Within GFN1-xTB (tight binding), CoIrNi2Si8 (R-3m) (+2% uniaxial strain along [0001]) is found to have an atomic volume of 15.0 Å^3/atom. tetragonal Mn2FeNi (P4mm) (+1.5% uniaxial strain along [100]) was studied in MEAM (force field), where its atomic volume equals 12.0 Å^3/atom. Within DFT (r2SCAN), TaNb2N3 (P-3m1) (at 2.5 GPa) is found to have an atomic volume of 10.6 Å^3/atom. Within WC, rhombohedral In2PAs (R3m) is found to have an atomic volume of 27.3 Å^3/atom.